Calculated properties

crystal  symmetry  method  result  measured
sylvite (muriate of potash)  -  PBE0  theoretical smallest direct gap 7.345 eV  band gap = 8.69 eV (ambient conditions)
ordered BaSe0.5Te0.5  R-3m  HSE06 hybrid DFT  theoretical smallest direct gap 2.788 eV  -
BaPdO3  P63mc  evGW@r2SCAN  theoretical smallest direct gap 4.067 eV  -
RbK3Na2P2  P3m1  LC-ωPBE  theoretical smallest direct gap 5.244 eV; Voigt–Reuss–Hill shear modulus 12.84 GPa; VRH Young's modulus 31.87 GPa; elastic tensor component C11 43.27 GPa; elastic tensor component C12 13.98 GPa; elastic tensor component C13 10.73 GPa  -